Computed values

Compound; Symmetry; Functional; Result
Cu3Sb; Fm-3m; r2SCAN+rVV10; calculated energy gap 0.00 eV
ErFe₄P₂; P4₂/mnm; r²SCAN; "density ρ 7.86 g cm⁻³; formation energy with respect to competing phases 29 meV per atom; D(EF) 0.52 per eV per atom"
CsMn₂SbS; I4mm; r²SCAN; "stabilization energy of the best altermagnetic state over the best non-altermagnetic state 1.0 meV per magnetic atom; average AM spin splitting 0.300 eV; largest altermagnetic band splitting 0.70 eV"
RbNiMoCl₆; P222₁; r2SCAN+U+rVV10; "density ρ 3.01 g cm⁻³; formation energy with respect to competing phases 80 meV per atom"
RhGe3O8; Cmmm; r²SCAN; formation enthalpy -1.56 eV atom⁻¹
NbVF₈; Cmmm; r2SCAN+U; volume 12.5 Å3/atom
CaICl; P3̄m1; r2SCAN+rVV10; calculated minimum direct band gap 4.60 eV
Ca4MnO5; P21/m; r2SCAN+U; "density ρ 3.72 g cm⁻³; formation energy with respect to competing phases 16 meV per atom"
LiAlF4; F-43m; HSE06; volume 22.6 Å3/atom
AlCr₂O₅; C2/c; PBE; formation enthalpy -2.23 eV atom⁻¹
Ca₂Sc₂S₅; C2/m; PBE; "density ρ 2.66 g cm⁻³; formation energy with respect to competing phases 12 meV per atom; atomisation energy per atom 5.07 eV atom⁻¹"
SrB₂O₄; C2/c; r²SCAN; B0 75 GPa